First-principles data

We ran r2SCAN+rVV10 on tetragonal (P42/nmc) Hf0.5Zr0.5O2 with Ce on 12.5% of the cation sites (stress-free, one quasi-random Hf14Zr14Ce4O64 cell) and found that its CN_eff(Ce) is 7.5, its mean bond length at Ce sites is 2.294 Å, its CN_eff(Hf) is 6.6, its mean bond length at Hf sites is 2.143 Å, its CN_eff(Zr) is 6.8 and its mean bond length at Zr sites is 2.165 Å.
When CH2N adsorbed on Rh(111) is calculated with rev-vdW-DF2, the minimum adsorbate–surface C–Rh distance is 2.19 Å, the minimum adsorbate–surface N–Rh distance is 1.99 Å, the C–H bond length in the adsorbate is 1.09 Å and the C–N bond length in the adsorbate is 1.36 Å.